Simulation summary

According to LC-ωPBE-D3(BJ)/SMD//B3LYP-D4, SiGe cluster model Si(GeH3)(OH)2-H undergoing Si-H oxidation by H2O2 in water (3 extra explicit H2O, [etchant] = 1 M, multistep oxidation pathway) (remark: this method missed its lab check) has a Gibbs energy of the reactant complex relative to the separated reactants (25 °C) of 20.8 kJ/mol, a Gibbs energy of the intermediate relative to the separated reactants (adduct, 25 °C) of 84.4 kJ/mol, a Gibbs energy of the second transition state relative to the separated reactants (H-O forms, Si-H breaks, O-O breaks and H transfer, 25 °C) of 142.4 kJ/mol and a Gibbs energy of the product complex relative to the separated reactants (25 °C) of -436.2 kJ/mol.